Calculated properties

According to r2SCAN, a Si substitutional on Sb (SiSb) (4-fold site) in La$_2$Ni$_4$GeSb$_3$ [P$\bar{4}$m2, no. 115] (1 in 12) has a substitution energy E$_{sub}$ of -0.32 eV.
At the PET-OMAD-S (machine-learned potential) level, Ba$_3$LiZn$_2$Cd$_3$Ga$_6$ [C2, no. 5] shows a B$_0$ of 42 GPa.
At the PET-MAD-S 1.6 (machine-learned potential) level, NaAlSe$_2$ [C2/m, no. 12] (remark: without LO-TO splitting) shows an ω$_{max}$(Γ) of 443 1/cm.
According to PET-OMat-S (machine-learned potential), Mn substituting for Co in Ta2CoSi2 [C2/m] (1 in 6) has a substitution energy E$_{sub}$ of 0.42 eV.
According to EAM (force field), the (110) surface of NiAg8 [I4/mmm] (12.0 Å film) has a surface energy per unit area of 0.95 J m⁻².
According to v2-sregTM, a P substitutional on As (PAs) (site 4 of 4) in In$_5$Al$_2$N$_3$As$_4$ [R3m, no. 160] (8.33% P) has a DOS within ~0.4 eV of E$_F$ of 0.077 states/eV per atom.
According to PET-OMat-S (machine-learned potential), an Al substitutional on Zn (AlZn) (next to 9 Ni and 3 Zn) in Ni$_3$Zn$_4$ [P6$_3$/m, no. 176] (1 in 16) has a substitution energy E$_{sub}$ of -0.82 eV.
According to AM05, the (010) surface of Ba2AuCu [Amm2] (9.1 Å film) (remark: doubtful: it includes the strain energy of another functional's geometry) has a surface energy per unit area of 0.80 J m⁻².
At the r2SCAN level, Cd$_2$Zn$_4$S$_3$Se$_3$ [Cm, no. 8] shows a hole effective mass (harmonic mean over directions) of 0.343 mₑ and an optical transition energy (median) of 6.141 eV.
At the PBEsol level, the (11-20) surface of Rb2NaMnH6 [P-3m1] (11.9 Å film) shows a surface energy per unit area of 0.24 J m⁻².
At the WC level, a Te substitutional on S (TeS) (next to 1 Sn and 2 Ti) in a sheet of Hf$_2$Ti$_2$SnS$_{10}$ (1 in 30) shows a conduction band minimum below the vacuum level of 5.70 eV.
At the rev-vdW-DF2 level, Pt$_4$SeS$_7$ [Pm, no. 6] shows a ΔE$_f$ of -0.46 eV atom⁻¹.